DFT results

- orthorhombic iridium(III) iodide (IrI3) in No. 70: RPBE//rev-vdW-DF2 (remark: not checked against measurements) Δ_fH at T = 298 K, harmonic, referenced to Ir(s) + I2(g) at p(I2) = 1 bar -0.097 eV/atom
- rhombohedral scandium bromide (ScBr3) in No. 148: r²SCAN+rVV10//rev-vdW-DF2 (remark: not checked against measurements; has imaginary modes; counts from a magnetic state of an element, which rev-vdW-DF2 finds nonmagnetic) Δ_fH at T = 298 K, harmonic, referenced to Sc(s) + Br2(g) at p(Br2) = 1 bar -2.177 eV/atom
- CuH in P63mc: r²SCAN+rVV10//rev-vdW-DF2 (remark: not checked against measurements) Δ_fH at T = 298 K, harmonic, referenced to Cu(s) + H2(g) at p(H2) = 1 bar 0.117 eV/atom
- orthorhombic Pd5Al3 in No. 55: optB88-vdW//rev-vdW-DF2 (remark: counts from a falsely ferromagnetic state of an element) enthalpy of formation at 298 K (harmonic approximation) -0.840 eV/atom
- monoclinic copper(II) bromide (CuBr2) in No. 12: rev-vdW-DF2 (remark: not checked against measurements; has imaginary modes; open d shells are described poorly without a U) Δ_fH at T = 298 K, harmonic, referenced to Cu(s) + Br2(g) at p(Br2) = 1 bar -0.496 eV/atom
- tetragonal dizirconium silicide (Zr2Si) in No. 140: RPBE//rev-vdW-DF2 enthalpy of formation at 298 K (harmonic approximation) -0.774 eV/atom
- Cr3Si-type triniobium aluminide: optB88-vdW//rev-vdW-DF2 enthalpy of formation at 298 K (harmonic approximation) -0.172 eV/atom
- orthorhombic Pd9Si2 in No. 62: rev-vdW-DF2 (remark: counts from a falsely ferromagnetic state of an element) enthalpy of formation at 298 K (harmonic approximation) -0.436 eV/atom
- orthorhombic V3B4 in No. 71: rev-vdW-DF2 (remark: not checked against measurements) enthalpy of formation at 298 K (harmonic approximation) -0.830 eV/atom
- alpha-boron suboxide: optB88-vdW//rev-vdW-DF2 (remark: not checked against measurements) enthalpy of formation at 298 K from α-boron and O2 gas at 1 bar (harmonic approximation) -0.748 eV/atom
- IrF6 in Pnma: rev-vdW-DF2 (remark: not checked against measurements; open d shells are described poorly without a U) Δ_fH at T = 298 K, harmonic, referenced to Ir(s) + F2(g) at p(F2) = 1 bar -1.502 eV/atom
- alpha-aluminum hydride: optB88-vdW//rev-vdW-DF2 (remark: not checked against measurements) Δ_fH at T = 298 K, harmonic, referenced to Al(s) + H2(g) at p(H2) = 1 bar -0.092 eV/atom
- trigonal discandium carbide (Sc2C) in No. 164: rev-vdW-DF2 (remark: not checked against measurements) enthalpy of formation at 298 K (harmonic approximation) -0.506 eV/atom
- NiAs-type vanadium phosphide: optB88-vdW//rev-vdW-DF2 (remark: not checked against measurements) Δ_fH at T = 298 K, harmonic, referenced to V(s) + black P -0.809 eV/atom
- anti-CdI2-type dititanium oxide in No. 164: r²SCAN+rVV10//rev-vdW-DF2 (remark: not checked against measurements) Δ_fH at T = 298 K, harmonic, referenced to Ti(s) + O2(g) at p(O2) = 1 bar -2.036 eV/atom
- hexagonal WAl5 in No. 182: RPBE//rev-vdW-DF2 enthalpy of formation at 298 K (harmonic approximation) -0.147 eV/atom
- MoB in I41/amd: RPBE//rev-vdW-DF2 (remark: not checked against measurements) enthalpy of formation at 298 K (harmonic approximation) -0.520 eV/atom
- rhombohedral Pd7P3 in No. 148: optB88-vdW//rev-vdW-DF2 (remark: not checked against measurements; counts from a falsely ferromagnetic state of an element) Δ_fH at T = 298 K, harmonic, referenced to Pd(s) + black P -0.422 eV/atom
- cubic niobium monoxide (NbO) in No. 221: r²SCAN+rVV10//rev-vdW-DF2 (remark: not checked against measurements; has imaginary modes) Δ_fH at T = 298 K, harmonic, referenced to Nb(s) + O2(g) at p(O2) = 1 bar -2.260 eV/atom
- hexagonal copper(I) phosphide (Cu3P) in No. 185: optB88-vdW//rev-vdW-DF2 (remark: not checked against measurements) Δ_fH at T = 298 K, harmonic, referenced to Cu(s) + black P 0.010 eV/atom
- ZrP2 in Pnma: r²SCAN+rVV10//rev-vdW-DF2 (remark: not checked against measurements) Δ_fH at T = 298 K, harmonic, referenced to Zr(s) + black P -1.122 eV/atom
- monoclinic iridium diphosphide (IrP2) in No. 14: optB88-vdW//rev-vdW-DF2 (remark: not checked against measurements) Δ_fH at T = 298 K, harmonic, referenced to Ir(s) + black P -0.713 eV/atom
- Rh2Zn11 in I-43m: r²SCAN+rVV10//rev-vdW-DF2 (remark: not checked against measurements) enthalpy of formation at 298 K (harmonic approximation) -0.273 eV/atom
- hexagonal Ru2B3 in No. 194: r²SCAN+rVV10//rev-vdW-DF2 (remark: not checked against measurements) enthalpy of formation at 298 K (harmonic approximation) -0.368 eV/atom